DFT results

With vdW-DF, we obtain for Li4GeS2O2 in Cmcm (remark: doubtful) a hole mass (harmonic mean over directions) of 1.116 m_e.